Compound, System, Theory, Remark, WF [eV]
CoSe, "freestanding sheet, 180°-twisted bilayer, Se-on-Co stacking", r²SCAN+rVV10, -, 4.55
Co2AsTe2, "freestanding sheet, 180°-twisted bilayer, Te-on-Co stacking", r²SCAN+D3(BJ), -, 4.73
InSb2Se, freestanding sheet, rVV10, doubtful, 5.52
TaS2, "freestanding sheet, bilayer, 0° twist, S atop S", rev-vdW-DF2, -, 6.15